Simulation summary

Si2AsPH2 (P21) | hybrid DFT (HSE06) | calculated Eg (direct): 3.07 eV
Li6NI2Cl (I4/m) | hybrid DFT (HSE06) | calculated Eg (direct): 3.73 eV
Na2S2O7 (C2) | DFT (r2SCAN) | calculated Eg (direct): 6.20 eV
Zr3O5(SO4) (P-3) | DFT (r2SCAN) | calculated Eg (direct): 4.70 eV
PrMn2Sb3O12 (P2) | DFT (r2SCAN) (remark: 4f levels left out) | calculated Eg (direct): 2.35 eV
lithium hafnium iodide Li2HfI6 (R3) | hybrid DFT (HSE06) | calculated Eg (direct): 2.99 eV
sodium titanium sulfide Na4TiS4 (P-421c) | hybrid DFT (HSE06) | calculated Eg (direct): 3.38 eV
HgHf(BO3)2 (R-3) | hybrid DFT (HSE06) | calculated Eg (direct): 4.77 eV
lead(IV) oxide (I41/amd) | hybrid DFT (HSE06) | calculated Eg (direct): 1.40 eV
cadmium sulphate (P6222) | hybrid DFT (HSE06) | calculated Eg (direct): 5.43 eV
magnesium bromate (P21/c) | hybrid DFT (HSE06) | calculated Eg (direct): 6.22 eV
BeHCl (Cmc21) | hybrid DFT (HSE06) | calculated Eg (direct): 7.03 eV
lead fluoride PbF3 (R-3) | hybrid DFT (HSE06) | calculated Eg (direct): 5.19 eV
calcium diazenide (I4/mmm) | r2SCANh | calculated Eg (direct): 1.46 eV | volumetric mass density: 2.91 g cm⁻³ | formation energy with respect to competing phases: -60 meV per atom
strontium lutetium tantalum oxide Sr2LuTaO6 (C2/m) | hybrid DFT (HSE06) | calculated Eg (direct): 5.40 eV
lithium beryllium phosphide LiBeP (P4/nmm) | hybrid DFT (HSE06) | calculated Eg (direct): 2.23 eV